Crystal, Space group, Theory, Result
Li8NbO6, P-1, r2SCAN, energy of formation -2.2 eV per atom
InTaSe2, P-6m2, r2SCAN, volume 23 Å³ per atom